Calculated properties

BaPtP (No. 187) by r2SCAN → VLT (10 nm film) 46 %
BaGa₃ (No. 194) by r2SCAN → VLT (10 nm film) 26 %
BaIr (P63/mmc) by r2SCAN → VLT (10 nm film) 40 %
SrAg₂Sb₂ (No. 129) by r2SCAN+rVV10 → VLT (10 nm film) 40 %
LaSbO (No. 139) by r2SCAN → VLT (10 nm film) 56 %
LaCu₂As₂O₄Se₂ (No. 12) by r2SCAN → VLT (10 nm film) 61 %
NbSe3 (P21/m) by r2SCAN+rVV10 → VLT (10 nm film) 50 %
Sr2BiF2 (I4/mmm) by r2SCAN → VLT (10 nm film) 84 %